Computed values

| formula | symmetry | functional | atomic volume [Å^3/atom] |
|---|---|---|---|
| MoReS2Se2 | #156 | r²SCAN+D3(BJ) | 19.0 |
| CuAl3 | #221 | optB88-vdW | 15.2 |